crystal; symmetry; functional; distance from cobalt to the closest atom in its first coordination shell [Å]; maximum first-shell bond length around cobalt [Å]
NiCoZr2Si2; C2/m, monoclinic; r²SCAN; 2.321; 2.545
Ni2CoSe4; C2/m, monoclinic; r²SCAN; 2.410; 2.765
AlCu4Co2; C2/m, monoclinic; GGA-PBEsol; 2.384; 2.655
Co2Se3 (dicobalt triselenide); P21/m, monoclinic; r²SCAN; 2.325; 2.790